First-principles data

Task: estimate the DFT-r2SCAN result for Ir3Au [R-3m].
Answer: C13 180.4 GPa, C33 446.1 GPa, C44 79.86 GPa, VRH Poisson's ratio 0.317, longitudinal wave velocity of the polycrystalline aggregate 4.620 km/s and aggregate shear-wave velocity VS 2.391 km/s